revTPSS run on rhombohedral Al₂LuLaO₆ [No. 155] finished: calculated smallest direct gap = 5.032 eV
DFT (PBEsol) run on Sn₂HfS₄Se₂, atomically thin sheet, strained +2.4% along both in-plane axes (remark: doubtful) finished: electron affinity = 5.90 eV
DFT (PBEsol) run on MnCoNi2 [Pmmm], -1% uniaxial strain along [001] finished: calculated band gap = 0.00 eV
DFT (PBEsol) run on cubic V₂CuSe₄ [No. 227], cell parameters taken from CuCr₂Se₄ finished: largest spin moment on one atom = 1.499 μB